Calculations on La6 N1 Ni2 in P21/c, No. 14 with DFT-r2SCAN yield an atomic volume of 27.1 A^3/atom.

Calculations on Cl1 H2 K3 in P-3m1, No. 164 with r2SCAN+rVV10 yield an atomic volume of 25.1 A^3/atom.